First-principles data

| Formula | Symmetry | Functional | Volume [Å³ per atom] |
|---|---|---|---|
| MgZnO2 | C2/m | SevenNet-0 (machine-learned potential) | 9.9 |
| Rh2O3 | R-3c | MACE-MPA-0 (machine-learned potential) | 10.9 |